{"compound": "non-crystalline InGaZnO₄ formed by cooling at 270 kelvin per picosecond", "system": "Ga atom (bonded to 4 O; 3.45 Å from the defect) at an O vacancy (charge +2; the missing O was bonded to 2 In and 1 Ga; nearest metals Ga at 2.1 Å, In at 2.4 Å, In at 2.8 Å, Ga at 3.5 Å and In at 3.8 Å)", "method": "r2SCAN", "remark": "such values missed their lab check; a learned potential made the glass; includes a lasting rearrangement of the glass", "NQCC C_Q for Ga-71 [MHz]": 19.9, "electric-field-gradient (EFG) asymmetry η": 0.04}
{"compound": "amorphous SiO₂ surface with F at an areal density of 4.1 atoms/nm²", "system": "Cl atom (in BCl2; bonded to B; one of 2 alike) of reacted BCl3 (split into BCl2 (on O) and Cl (on Si)), coverage = 0.69/nm2", "method": "r2SCAN on r2SCAN+rVV10 geometries", "remark": "one small patch, and a learned potential made the glass; the surface is metastable, as it has a lower form; other products may be lower", "ground-state partial charge on Cl from Bader analysis [e]": -0.69, "net Bader charge of the core-ionized chlorine atom, core-hole charge included [e]": 0.08, "ΔN_Bader of the adsorbate (core-hole state minus ground state, overestimates charge transfer)": 0.13, "full span of initial-state Cl 2p3/2 XPS shifts within the set of like atoms (highest − lowest) [eV]": 0.18}
{"compound": "hydroxylated monoclinic HfO2(001), with 7.6 bridging OH per nm²", "system": "reaction O-H* + Sn(NMe2)4 → O-Sn(NMe2)3* + HNMe2 (first ligand exchange), 1.06 nm² cell", "method": "ωB97M-V//r2SCAN+rVV10", "remark": "r2SCAN+rVV10 missed its lab check on barriers; a barrierless path may exist", "overall kinetic barrier for reaction and desorption (largest cumulative climb between any state and a later one) [eV]": 0.59}
{"compound": "Mo(CO)6 adsorbed on bare NiAl(110)", "system": "coverage 1.08 per nm², intact", "method": "rev-vdW-DF2", "remark": "at best metastable, as a reacted form is lower in r2SCAN+rVV10", "shortest adsorbate–surface C–Ni distance [angstrom]": 1.83}
{"compound": "a-Si₃N₄ slab terminated by NH₂ (4.3 nm⁻²) and NH (4.3 nm⁻²)", "system": "inhibitor layer of benzaldehyde (bound by benzaldehyde + H* → C7H7O*), surface cell area 1.16 nm²", "method": "rev-vdW-DF2//r2SCAN+rVV10", "remark": "r2SCAN+rVV10 missed its lab check on layers' densities and losses; one patch of a glass that a learned potential made; the slab has a lower form; this layer may not form", "mean reaction energy of the molecules added between 0 and 0.9 per nm² [eV]": -0.89, "mean reaction energy of the molecules added between 0.9 and 1.7 per nm² [eV]": -0.78, "mean reaction energy of the molecules added between 1.7 and 2.6 per nm² [eV]": -0.69, "mean reaction energy of the molecules added between 2.6 and 3.4 per nm² [eV]": -0.75, "mean reaction energy of the molecules added between 3.4 and 4.3 per nm² [eV]": -0.70, "mean reaction energy of the molecules added between 4.3 and 5.2 per nm² [eV]": 1.05}
{"compound": "α-alumina", "space_group": "R3̄c, rhombohedral", "system": "Re_Al, q = +1, S = 3/2, without phonon–carrier scattering, n_def = 1×10²⁰ cm⁻³", "method": "PBEsol (partly with r2SCAN force constants) + T-matrix and Boltzmann transport", "remark": "the same calculation in r2SCAN missed its lab check on dopants that give free carriers; the defect's scattering is probably a little low; leaves out scattering by the defect's spin or reorientation; may not be converged in the phonon mesh", "in-plane (⊥ c) lattice thermal conductivity at 300 K [W/m-K]": 24.0, "lattice thermal conductivity along the c axis at 300 K [W/m-K]": 24.3}
{"compound": "amorphous Ga-Zn-O with Ga:Zn = 5:1", "system": "O atom (bonded to 3 Ga; 2.96 Å from the defect) at an O vacancy holding two H (charge +2; as one H on metal and a hydroxyl; the missing O was bonded to 3 Ga; nearest metals Ga at 1.8 Å, Ga at 1.9 Å, Ga at 2.2 Å, Ga at 3.4 Å and Ga at 3.7 Å)", "method": "r2SCAN", "remark": "not checked against measurements; a learned potential made the glass; without the cell's charged background, about 0.2 eV higher per unit of positive charge; with the core hole its sign may differ", "initial-state O 1s core-level binding energy shift relative to the O average in the defect-free film [eV]": -0.13, "O 1s binding energy shift without final-state effects, relative to the same atom in the absence of the defect [eV]": 0.17}
{"compound": "Cl_Cu substitutional defect at the (101) symmetric [010]-tilt grain boundary in θ-CuAl₂", "system": "one Cu atom replaced by solute per 0.92 nm² of GB, 1.8 Å from the boundary plane", "method": "r2SCAN", "remark": "not checked against measurements; a lower structure of the clean boundary exists; the solute relaxes over 1 Å off that site", "segregation energy from substitutional solution in the CuAl₂ bulk (negative when the solute is bound) [eV]": -0.84}
{"compound": "amorphous In-Ga-Zn oxide (In:Ga:Zn = 2:1:1)", "system": "O atom (bonded to 2 In and 2 Zn; 2.49 Å from the defect) at interstitial H (charge -1; as H on metal; nearest metals Zn at 1.7 Å, In at 1.9 Å, In at 2.6 Å, Zn at 2.7 Å and In at 3.0 Å)", "method": "HSE06 on r2SCAN geometries", "remark": "such values missed their lab check; a learned potential made the glass; usually not the lowest form at this charge", "¹⁷O quadrupole coupling constant (C_Q) [MHz]": 3.19}
{"compound": "clean Mo(110)", "system": "inhibitor layer of pyrrole (bound by pyrrole → C4H4N* + ½ H2), surface cell area 1.54 nm²", "method": "RPBE//r2SCAN+rVV10", "remark": "r2SCAN+rVV10 missed its lab check on layers' densities and losses", "mean reaction energy of the molecules added between 0 and 0.7 per nm² [eV]": -0.65, "mean reaction energy of the molecules added between 0.7 and 1.3 per nm² [eV]": -0.72, "mean reaction energy of the molecules added between 1.3 and 2 per nm² [eV]": -0.57, "mean reaction energy of the molecules added between 2 and 2.6 per nm² [eV]": -0.44, "mean reaction energy of the molecules added between 2.6 and 3.3 per nm² [eV]": 0.15, "mean reaction energy of the molecules added between 3.3 and 3.9 per nm² [eV]": 0.97}
{"compound": "diamond cubic silicon", "system": "Zn_Si-In_Si pair, charge 0, spin 1/2, about Cs symmetry, nucleus: Zn with 3 Si at 2.32 to 2.38 Å and 1 In at 2.89 Å, part of the defect, 2.38 Å from the atom with the most spin", "method": "HSE06", "remark": "the cell is far too small for this state", "CQ(⁶⁷Zn) [MHz]": 59.0, "EFG asymmetry (Vxx − Vyy)/Vzz": 0.53, "integrated spin magnetization in the atom's Voronoi volume [electrons]": 0.078, "s-projected spin magnetization within the atom's PAW sphere [electrons]": -0.002, "PAW-sphere p spin population of the atom [electrons]": 0.044, "integrated d spin density inside the atomic PAW sphere [electrons]": 0.005}
{"compound": "amorphous In-Ga-Zn oxide (In:Ga:Zn = 4:2:3)", "system": "O atom (bonded to 4 In; 3.93 Å from the defect) at interstitial H (charge +1; as a hydroxyl; nearest metals Zn at 2.4 Å, Zn at 2.5 Å, Ga at 2.6 Å, In at 2.7 Å and In at 2.8 Å)", "method": "LAK on r2SCAN geometries", "remark": "such values missed their lab check; a learned potential made the glass; the sign means little, as η is near 1", "¹⁷O quadrupole coupling constant (C_Q) [MHz]": -2.23}
{"compound": "ZB indium phosphide", "system": "B_P, net charge -2 e", "method": "PBEsol", "onsite force constant Φii of the boron atom along any direction [eV/Å²]": 11.8}
{"compound": "reaction tmm* + O* → CH2C(CH)CH2* + OH* on Ru(10-11)", "system": "tmm: trimethylenemethane", "method": "RPBE//rev-vdW-DF2", "energy barrier measured from the isolated adsorbed reactants [eV]": 1.46}
{"compound": "wurtzite GaN with Mg on 16.7% of the cation sites and Si on 16.7% of the cation sites", "system": "stress-free, one quasi-random Ga32Mg8Si8N48 cell, single domain", "method": "r2SCAN+rVV10", "remark": "not checked against measurements", "piezoelectric coefficient e33 [C m⁻²]": 0.92, "piezoelectric coefficient e31 [C m⁻²]": -0.45, "piezoelectric coefficient e15 [C m⁻²]": -0.31, "thin-film piezoelectric stress constant e31,f (clamped) [C m⁻²]": -0.70}
{"compound": "ZrO₂ (polar orthorhombic, No. 29) doped with In and Nb on 6.25% and 6.25% of the cation sites respectively", "system": "relaxed lattice parameters and positions (zero stress), one Zr₂₈In₂Nb₂O₆₄ SQS, no configurational averaging", "method": "r2SCAN+rVV10", "ECN(In)": 6.5, "average bond length of In [angstrom]": 2.195, "ECN(Zr)": 6.7, "average bond length of Zr [angstrom]": 2.145, "ECN(Nb)": 6.4, "average bond length of Nb [angstrom]": 2.042}
{"compound": "BO* + * → B* + O* on Si-terminated CoSi₂(111), with * a surface site", "method": "r2SCAN+rVV10//rev-vdW-DF2", "remark": "not checked against measurements", "energy of reaction with all species adsorbed separately [eV]": 1.45}
{"compound": "W(110) (bare) against a-Si₃N₄ terminated by NH₂ at 4.3 per nm² and NH at 4.3 per nm²", "system": "initial uptake of MoF6 after the inhibitor bis(dimethylamino)dimethylsilane (100 Pa; a layer with a one-molecule gap in each cell wherever it stays), partial pressure of the precursor: 10 Pa", "method": "transition-state theory on optB88-vdW//r2SCAN+rVV10 (no better than guessing on published processes)", "remark": "r2SCAN+rVV10 missed its lab check on sticking probabilities; first steps on ideal surfaces, not a film's selectivity; one patch of a glass that a learned potential made; the slab has a lower form; this approach missed its lab check on selectivity; uptake on W(110) may be too high", "log10 of the relative uptake rate on W(110) versus Si₃N₄ at 250 °C": 0.5, "log10 of the relative uptake rate on W(110) versus Si₃N₄ at 400 °C": 1.8}
{"compound": "ferroelectric t-PbTiO₃(001) (P4mm) between (001)-oriented platinum plates with no voltage across them", "system": "17 cation planes thick, ending in PbO, fcc Pt strained to fit the film, single domain, with Ba in place of all the outermost cations at its top interface, polarized away from the top interface", "method": "RPBE on r2SCAN+rVV10 geometries", "remark": "not checked against measurements; an interface reacted", "change in electron barrier height at the top interface relative to the stoichiometric interface [eV]": 0.20}
{"compound": "the gas-phase ligand exchange HfI4 + SiH2Cl2 → HfClI3 + SiH2ClI", "method": "PW6B95-D3(BJ)//ωB97X-D3(BJ)", "remark": "not checked against measurements", "ΔHr(T = 298 K) [kJ mol⁻¹]": 3.1}
{"compound": "hydroxylated m-ZrO₂(1̄11) with 4.5 bridging OH/nm²", "system": "reaction [C4H8O]H* + Hf(NMe2)4 → [C4H8O]Hf(NMe2)3* + HNMe2 (Hf(NMe2)4 = tetrakis(dimethylamido)hafnium) at a full inhibitor layer of butanal (bound by butanal + H* → C4H9O*; 3.0 per nm²), supercell area 1.33 nm², p_gas = 10 Pa", "method": "transition-state theory on ωB97M-V//r2SCAN+rVV10", "remark": "not checked against measurements; with estimated vibrations", "log10 of the desorption rate constant of the gaseous product in s⁻¹ at 250 °C": 12.4}
{"compound": "stepped Rh(211) with one Rh atom at a depth of 0.7 Å replaced by As", "method": "rev-vdW-DF2", "remark": "this method missed its lab check on pure metals", "substitutional incorporation energy (As source: gaseous AsH₃ minus 3/2 H₂, Rh sink: crystalline Rh) [eV]": -2.35, "segregation energy relative to the equivalent site 4.5 Å below the surface (negative if this site is favored) [eV]": -1.60}
{"compound": "(010) facet of YF₃", "system": "ligand transfer F* + SiHCl(CH3)2 → Cl* + SiHF(CH3)2, which hands Cl to a top Y atom (originally bonded to 8 F), 1.66 nm² supercell", "method": "transition-state theory on RPBE//r2SCAN+rVV10", "remark": "r2SCAN+rVV10 missed its lab check on barriers; this method's largest rise lies between other states", "log10 of the reaction rate per free site (s⁻¹) from the gas at 1 Torr and 150 °C": -15.8, "log10 of the reaction rate per free site (s⁻¹) from the gas at 1 Torr and 250 °C": -12.7, "log10 of the reaction rate per free site (s⁻¹) from the gas at 1 Torr and 350 °C": -10.6}
{"compound": "flat, uncovered fcc-Ir(511) surface without adsorbates", "system": "primitive 2D unit cell of the surface", "method": "r2SCAN", "remark": "not checked against measurements", "probability of electron reflection into another band": 0.41}
{"compound": "Ga-doped wurtzite Al₀.₆₇Sc₀.₃₃N with Ga on 16.7% of cation sites", "system": "film orientation (0001), +2% biaxial strain, Al₂₄Sc₁₆Ga₈N₄₈ simulation cell, one quasi-random structure", "method": "r2SCAN+rVV10", "remark": "not checked against measurements", "static dielectric constant perpendicular to c at fixed strain": 10.08, "static dielectric tensor component ε33 at fixed strain": 15.00}
{"compound": "WHF₅/W(110) adsorption system", "method": "rev-vdW-DF2", "remark": "this method missed its lab check; some starts fell apart, so it may be short-lived", "formation energy relative to W(s), HF(g) and H₂(g) [eV]": -4.25}
{"compound": "clean TiN (100) facet", "system": "reaction Ru(dmbd)(CO)3 → Ru(dmbd)(CO)2* + CO* (Ru(dmbd)(CO)3 = tricarbonyl(2,3-dimethylbutadiene)ruthenium) at a full inhibitor layer of butanal (bound by butanal → C4H7O* + ½ H2; 5.6 per nm²), surface cell area 1.78 nm²", "method": "optB88-vdW//r2SCAN+rVV10", "remark": "not checked against measurements; the inhibitors move aside, over an unknown barrier", "reaction energy from the separated reactants to the adsorbed products [eV]": 1.81}
{"compound": "electron ionization of gaseous Al(NH₂)₂ with neutral loss of Al(NH₂) to leave NH₂⁺ and 2 free electrons", "method": "r2SCAN-D4//ωB97X-D3(BJ)", "remark": "not checked against measurements", "thermodynamic energy threshold E_thr at 0 K [eV]": 13.86}
{"compound": "the aqueous cleavage of the Si-Ge bond of SiH3-GeH3 (a cluster model of SiGe) by F⁻", "system": "3 further explicit waters, etchant at 1 mol/L, associative path", "method": "LC-ωPBE-D3(BJ)/SMD//B3LYP-D4", "remark": "this method missed its lab check; no saddle was found, so a constrained structure stands in for it", "Gibbs energy of the third activated complex (Si-O bond forming) minus the summed Gibbs energies of the individual reactants at 25 °C [kJ mol⁻¹]": 89.3}
{"compound": "amorphous mixed oxide of indium, gallium and zinc in the atomic proportions 2:2:1", "system": "O atom (bonded to 1 In, 2 Ga and 1 Zn; to 1 In and 2 Ga without the defect; 3.43 Å from the defect) at interstitial H (charge +1; as a hydroxyl; nearest metals Zn at 2.5 Å, Zn at 2.7 Å, Ga at 2.8 Å, In at 2.8 Å and In at 2.9 Å)", "method": "r2SCAN", "remark": "such values missed their lab check; a learned potential made the glass", "¹⁷O quadrupole coupling constant (C_Q) [MHz]": 3.50, "electric-field-gradient (EFG) asymmetry η": 0.83}
{"compound": "NH₂ on clean Si₀.₅Ge₀.₅(100), p(2×2) reconstruction with asymmetric (buckled) dimers", "system": "molecularly adsorbed at 0.82 per nm²", "method": "r2SCAN+rVV10", "remark": "this method missed its lab check; one random arrangement of the alloy", "binding energy to the surface (negative if bound) [eV]": -3.58}
{"compound": "gas-phase abstraction MoH2Cp2 + NH2 → MoHCp2 + NH3", "method": "transition-state theory with Eckart tunneling on PW6B95-D3(BJ)//ωB97X-D3(BJ)", "remark": "not checked against measurements; overstated, as the saddle lies below the reactants", "decadic logarithm of the reaction rate constant in cm³ per molecule per second at 100 °C in the high-pressure limit": -11.2, "decadic logarithm of the reaction rate constant in cm³ per molecule per second at 200 °C in the high-pressure limit": -11.4, "decadic logarithm of the reaction rate constant in cm³ per molecule per second at 300 °C in the high-pressure limit": -11.5, "decadic logarithm of the reaction rate constant in cm³ per molecule per second at 400 °C in the high-pressure limit": -11.6}